Computed values

| Formula | Symmetry | Theory | Mean distance from Cl to its 6 nearest neighbours [Å] |
|---|---|---|---|
| Sr4PSbCl2 | P2/m, #10 | HSE06 | 3.310 |